Task: estimate the PBEsol result for famatinite-type In₀.₇₅Ga₀.₂₅As.
Answer: K0 59 GPa